DFT results

1. two-atom system of uncharged Ga and Bi in free space, lowest-energy state found, ratio of the interatomic potential to the unscreened nuclear repulsion: scalar-relativistic r2SCAN (remark: not checked against measurements; lacks spin-orbit coupling, which matters here) Coulomb screening factor for atoms 1.8 Å apart 0.000241, Coulomb screening factor for atoms 2 Å apart 6.4e-05, Coulomb screening factor for atoms 2.2 Å apart -3.73e-05, Coulomb screening factor for atoms 2.4 Å apart -9e-05
2. two-atom system of uncharged Li and I in free space, lowest-energy state found, ratio of the interatomic potential to the unscreened nuclear repulsion: scalar-relativistic r2SCAN (remark: not checked against measurements) Coulomb screening factor for atoms 0.1 Å apart 0.462, Coulomb screening factor for atoms 0.125 Å apart 0.399, Coulomb screening factor for atoms 0.15 Å apart 0.350, Coulomb screening factor for atoms 0.2 Å apart 0.278, Coulomb screening factor for atoms 0.25 Å apart 0.221, Coulomb screening factor for atoms 0.3 Å apart 0.176
3. an isolated pair of neutral P and Ca atoms, lowest electronic state found, the interaction energy over the bare nuclei's repulsion: scalar-relativistic r2SCAN (remark: not checked against measurements) Coulomb screening factor for atoms 0.45 Å apart 0.0985, Coulomb screening factor for atoms 0.5 Å apart 0.0819, Coulomb screening factor for atoms 0.6 Å apart 0.0595, Coulomb screening factor for atoms 0.7 Å apart 0.0457, Coulomb screening factor for atoms 0.8 Å apart 0.0353, Coulomb screening factor for atoms 0.9 Å apart 0.0261
4. two-atom system of uncharged S and In in free space, lowest-energy state found, ratio of the interatomic potential to the unscreened nuclear repulsion: scalar-relativistic r2SCAN (remark: not checked against measurements) Coulomb screening factor for atoms 0.7 Å apart 0.0316, Coulomb screening factor for atoms 0.8 Å apart 0.0216, Coulomb screening factor for atoms 0.9 Å apart 0.0148, Coulomb screening factor for atoms 1 Å apart 0.0104, Coulomb screening factor for atoms 1.1 Å apart 0.00742, Coulomb screening factor for atoms 1.2 Å apart 0.00531
5. two-atom system of uncharged Ta and Tl in free space, lowest-energy state found, ratio of the interatomic potential to the unscreened nuclear repulsion: scalar-relativistic r2SCAN (remark: not checked against measurements) Coulomb screening factor for atoms 1 Å apart 0.00390, Coulomb screening factor for atoms 1.1 Å apart 0.00273
6. an isolated pair of neutral N and Tl atoms, lowest electronic state found, the interaction energy over the bare nuclei's repulsion: scalar-relativistic r2SCAN (remark: not checked against measurements; lacks spin-orbit coupling, which matters here) Coulomb screening factor for atoms 0.8 Å apart 0.0169, Coulomb screening factor for atoms 0.9 Å apart 0.0116, Coulomb screening factor for atoms 1 Å apart 0.00792, Coulomb screening factor for atoms 1.1 Å apart 0.00534, Coulomb screening factor for atoms 1.2 Å apart 0.00351, Coulomb screening factor for atoms 1.3 Å apart 0.00223
7. two-atom system of uncharged Ag and Ba in free space, lowest-energy state found, ratio of the interatomic potential to the unscreened nuclear repulsion: scalar-relativistic r2SCAN (remark: not checked against measurements) Coulomb screening factor for atoms 1.4 Å apart 0.00178, Coulomb screening factor for atoms 1.5 Å apart 0.00125, Coulomb screening factor for atoms 1.6 Å apart 0.000879, Coulomb screening factor for atoms 1.8 Å apart 0.000417, Coulomb screening factor for atoms 2 Å apart 0.000175, Coulomb screening factor for atoms 2.2 Å apart 3.64e-05
8. two-atom system of uncharged Pd and Os in free space, lowest-energy state found, ratio of the interatomic potential to the unscreened nuclear repulsion: scalar-relativistic r2SCAN (remark: not checked against measurements; lacks spin-orbit coupling, which matters here) Coulomb screening factor for atoms 1.1 Å apart 0.00328, Coulomb screening factor for atoms 1.2 Å apart 0.00220, Coulomb screening factor for atoms 1.3 Å apart 0.00145, Coulomb screening factor for atoms 1.4 Å apart 0.000955, Coulomb screening factor for atoms 1.5 Å apart 0.000609, Coulomb screening factor for atoms 1.6 Å apart 0.000375
9. two-atom system of uncharged Ar and Zn in free space, lowest-energy state found, ratio of the interatomic potential to the unscreened nuclear repulsion: scalar-relativistic r2SCAN (remark: not checked against measurements) Coulomb screening factor for atoms 1.1 Å apart 0.00764, Coulomb screening factor for atoms 1.2 Å apart 0.00559, Coulomb screening factor for atoms 1.3 Å apart 0.00408, Coulomb screening factor for atoms 1.4 Å apart 0.00298, Coulomb screening factor for atoms 1.5 Å apart 0.00219, Coulomb screening factor for atoms 1.6 Å apart 0.00163
10. an isolated pair of neutral Fe and Ru atoms, lowest electronic state found, the interaction energy over the bare nuclei's repulsion: scalar-relativistic r2SCAN (remark: not checked against measurements) Coulomb screening factor for atoms 0.25 Å apart 0.176, Coulomb screening factor for atoms 0.3 Å apart 0.136, Coulomb screening factor for atoms 0.35 Å apart 0.106, Coulomb screening factor for atoms 0.4 Å apart 0.0843, Coulomb screening factor for atoms 0.45 Å apart 0.0677, Coulomb screening factor for atoms 0.5 Å apart 0.0551
11. an isolated pair of neutral Na and Pt atoms, lowest electronic state found, the interaction energy over the bare nuclei's repulsion: scalar-relativistic r2SCAN (remark: not checked against measurements) Coulomb screening factor for atoms 0.6 Å apart 0.0341, Coulomb screening factor for atoms 0.7 Å apart 0.0233, Coulomb screening factor for atoms 0.8 Å apart 0.0163
12. two-atom system of uncharged Ag and Cd in free space, lowest-energy state found, ratio of the interatomic potential to the unscreened nuclear repulsion: scalar-relativistic r2SCAN (remark: not checked against measurements) Coulomb screening factor for atoms 0.35 Å apart 0.0940, Coulomb screening factor for atoms 0.4 Å apart 0.0740, Coulomb screening factor for atoms 0.45 Å apart 0.0600, Coulomb screening factor for atoms 0.5 Å apart 0.0496, Coulomb screening factor for atoms 0.6 Å apart 0.0340, Coulomb screening factor for atoms 0.7 Å apart 0.0226
13. two-atom system of uncharged B and Hg in free space, lowest-energy state found, ratio of the interatomic potential to the unscreened nuclear repulsion: scalar-relativistic r2SCAN (remark: not checked against measurements) Coulomb screening factor for atoms 1.1 Å apart 0.00610, Coulomb screening factor for atoms 1.2 Å apart 0.00423, Coulomb screening factor for atoms 1.3 Å apart 0.00290, Coulomb screening factor for atoms 1.4 Å apart 0.00193, Coulomb screening factor for atoms 1.5 Å apart 0.00124, Coulomb screening factor for atoms 1.6 Å apart 0.000741
14. an isolated pair of neutral Li and Mo atoms, lowest electronic state found, the interaction energy over the bare nuclei's repulsion: scalar-relativistic r2SCAN (remark: not checked against measurements) Coulomb screening factor for atoms 0.1 Å apart 0.476, Coulomb screening factor for atoms 0.125 Å apart 0.411, Coulomb screening factor for atoms 0.15 Å apart 0.357, Coulomb screening factor for atoms 0.2 Å apart 0.277, Coulomb screening factor for atoms 0.25 Å apart 0.225, Coulomb screening factor for atoms 0.3 Å apart 0.186
15. two-atom system of uncharged Mn and Sb in free space, lowest-energy state found, ratio of the interatomic potential to the unscreened nuclear repulsion: scalar-relativistic r2SCAN (remark: not checked against measurements) Coulomb screening factor for atoms 0.3 Å apart 0.132, Coulomb screening factor for atoms 0.35 Å apart 0.104, Coulomb screening factor for atoms 0.4 Å apart 0.0835, Coulomb screening factor for atoms 0.45 Å apart 0.0680, Coulomb screening factor for atoms 0.5 Å apart 0.0552, Coulomb screening factor for atoms 0.6 Å apart 0.0355
16. two-atom system of uncharged Ge and Sn in free space, lowest-energy state found, ratio of the interatomic potential to the unscreened nuclear repulsion: scalar-relativistic r2SCAN (remark: not checked against measurements) Coulomb screening factor for atoms 0.3 Å apart 0.126, Coulomb screening factor for atoms 0.35 Å apart 0.0993, Coulomb screening factor for atoms 0.4 Å apart 0.0801, Coulomb screening factor for atoms 0.45 Å apart 0.0639, Coulomb screening factor for atoms 0.5 Å apart 0.0506, Coulomb screening factor for atoms 0.6 Å apart 0.0334
17. an isolated pair of neutral Sn and Hg atoms, lowest electronic state found, the interaction energy over the bare nuclei's repulsion: scalar-relativistic r2SCAN (remark: not checked against measurements) Coulomb screening factor for atoms 2.6 Å apart -2.39e-05
18. two-atom system of uncharged Cu and Ge in free space, lowest-energy state found, ratio of the interatomic potential to the unscreened nuclear repulsion: scalar-relativistic r2SCAN (remark: not checked against measurements) Coulomb screening factor for atoms 0.25 Å apart 0.179, Coulomb screening factor for atoms 0.3 Å apart 0.140, Coulomb screening factor for atoms 0.35 Å apart 0.110, Coulomb screening factor for atoms 0.4 Å apart 0.0848, Coulomb screening factor for atoms 0.45 Å apart 0.0668, Coulomb screening factor for atoms 0.5 Å apart 0.0539
19. two-atom system of uncharged Mg and Te in free space, lowest-energy state found, ratio of the interatomic potential to the unscreened nuclear repulsion: scalar-relativistic r2SCAN (remark: not checked against measurements) Coulomb screening factor for atoms 2 Å apart 4.49e-05, Coulomb screening factor for atoms 2.2 Å apart -0.000302, Coulomb screening factor for atoms 2.4 Å apart -0.000445
20. two-atom system of uncharged Ti and Ba in free space, lowest-energy state found, ratio of the interatomic potential to the unscreened nuclear repulsion: scalar-relativistic r2SCAN (remark: not checked against measurements; r2SCAN's free Ti atom has a configuration that isn't the lowest in CCSD(T)) Coulomb screening factor for atoms 1 Å apart 0.00982, Coulomb screening factor for atoms 1.1 Å apart 0.00709, Coulomb screening factor for atoms 1.2 Å apart 0.00518, Coulomb screening factor for atoms 1.3 Å apart 0.00378, Coulomb screening factor for atoms 1.4 Å apart 0.00272, Coulomb screening factor for atoms 1.5 Å apart 0.00194
21. two-atom system of uncharged Nb and Ir in free space, lowest-energy state found, ratio of the interatomic potential to the unscreened nuclear repulsion: scalar-relativistic r2SCAN (remark: not checked against measurements) Coulomb screening factor for atoms 0.8 Å apart 0.0115, Coulomb screening factor for atoms 0.9 Å apart 0.00763, Coulomb screening factor for atoms 1 Å apart 0.00506
22. two-atom system of uncharged He and Os in free space, lowest-energy state found, ratio of the interatomic potential to the unscreened nuclear repulsion: scalar-relativistic r2SCAN (remark: not checked against measurements) Coulomb screening factor for atoms 0.35 Å apart 0.110, Coulomb screening factor for atoms 0.4 Å apart 0.0887, Coulomb screening factor for atoms 0.45 Å apart 0.0717, Coulomb screening factor for atoms 0.5 Å apart 0.0582
23. two-atom system of uncharged Cu and Tc in free space, lowest-energy state found, ratio of the interatomic potential to the unscreened nuclear repulsion: scalar-relativistic r2SCAN (remark: not checked against measurements) Coulomb screening factor for atoms 0.3 Å apart 0.133, Coulomb screening factor for atoms 0.35 Å apart 0.104, Coulomb screening factor for atoms 0.4 Å apart 0.0827, Coulomb screening factor for atoms 0.45 Å apart 0.0663, Coulomb screening factor for atoms 0.5 Å apart 0.0542, Coulomb screening factor for atoms 0.6 Å apart 0.0346
24. two-atom system of uncharged Ga and Ir in free space, lowest-energy state found, ratio of the interatomic potential to the unscreened nuclear repulsion: scalar-relativistic r2SCAN (remark: not checked against measurements) Coulomb screening factor for atoms 0.8 Å apart 0.0110, Coulomb screening factor for atoms 0.9 Å apart 0.00748
25. two-atom system of uncharged N and Al in free space, lowest-energy state found, ratio of the interatomic potential to the unscreened nuclear repulsion: scalar-relativistic r2SCAN (remark: not checked against measurements) Coulomb screening factor for atoms 0.3 Å apart 0.224, Coulomb screening factor for atoms 0.35 Å apart 0.181, Coulomb screening factor for atoms 0.4 Å apart 0.147, Coulomb screening factor for atoms 0.45 Å apart 0.119, Coulomb screening factor for atoms 0.5 Å apart 0.0969, Coulomb screening factor for atoms 0.6 Å apart 0.0664
26. two-atom system of uncharged Kr and Pb in free space, lowest-energy state found, ratio of the interatomic potential to the unscreened nuclear repulsion: scalar-relativistic r2SCAN (remark: not checked against measurements) Coulomb screening factor for atoms 0.8 Å apart 0.0129, Coulomb screening factor for atoms 0.9 Å apart 0.00901, Coulomb screening factor for atoms 1 Å apart 0.00637
27. two-atom system of uncharged Se and In in free space, lowest-energy state found, ratio of the interatomic potential to the unscreened nuclear repulsion: scalar-relativistic r2SCAN (remark: not checked against measurements) Coulomb screening factor for atoms 0.3 Å apart 0.125, Coulomb screening factor for atoms 0.35 Å apart 0.0989, Coulomb screening factor for atoms 0.45 Å apart 0.0635, Coulomb screening factor for atoms 0.5 Å apart 0.0506, Coulomb screening factor for atoms 0.6 Å apart 0.0339, Coulomb screening factor for atoms 0.7 Å apart 0.0237
28. two-atom system of uncharged Ag and Ir in free space, lowest-energy state found, ratio of the interatomic potential to the unscreened nuclear repulsion: scalar-relativistic r2SCAN (remark: not checked against measurements; lacks spin-orbit coupling, which matters here) Coulomb screening factor for atoms 1.8 Å apart 0.000207, Coulomb screening factor for atoms 2 Å apart 3e-05, Coulomb screening factor for atoms 2.2 Å apart -5.49e-05, Coulomb screening factor for atoms 2.4 Å apart -9.04e-05
29. two-atom system of uncharged Cl and V in free space, lowest-energy state found, ratio of the interatomic potential to the unscreened nuclear repulsion: scalar-relativistic r2SCAN (remark: not checked against measurements) Coulomb screening factor for atoms 0.2 Å apart 0.269, Coulomb screening factor for atoms 0.25 Å apart 0.216, Coulomb screening factor for atoms 0.3 Å apart 0.170, Coulomb screening factor for atoms 0.35 Å apart 0.135, Coulomb screening factor for atoms 0.4 Å apart 0.109, Coulomb screening factor for atoms 0.45 Å apart 0.0894
30. single gas-phase pair of neutral Sc atoms, lowest-energy state found, ratio of the interatomic potential to the unscreened nuclear repulsion: scalar-relativistic r2SCAN (remark: not checked against measurements) Coulomb screening factor for atoms 0.2 Å apart 0.267, Coulomb screening factor for atoms 0.25 Å apart 0.212, Coulomb screening factor for atoms 0.3 Å apart 0.167, Coulomb screening factor for atoms 0.35 Å apart 0.133, Coulomb screening factor for atoms 0.4 Å apart 0.106, Coulomb screening factor for atoms 0.45 Å apart 0.0862
31. two-atom system of uncharged Ar and Ge in free space, lowest-energy state found, ratio of the interatomic potential to the unscreened nuclear repulsion: scalar-relativistic r2SCAN (remark: not checked against measurements) Coulomb screening factor for atoms 1.1 Å apart 0.00890, Coulomb screening factor for atoms 1.2 Å apart 0.00650, Coulomb screening factor for atoms 1.3 Å apart 0.00470, Coulomb screening factor for atoms 1.4 Å apart 0.00337, Coulomb screening factor for atoms 1.5 Å apart 0.00242, Coulomb screening factor for atoms 1.6 Å apart 0.00173
32. an isolated pair of neutral Tc and La atoms, lowest electronic state found, the interaction energy over the bare nuclei's repulsion: scalar-relativistic r2SCAN (remark: not checked against measurements; r2SCAN's free Tc atom has a configuration that isn't the lowest in CCSD(T); r2SCAN's free La atom has a configuration that isn't the lowest in CCSD(T)) Coulomb screening factor for atoms 1.8 Å apart -6.09e-05, Coulomb screening factor for atoms 2 Å apart -0.000222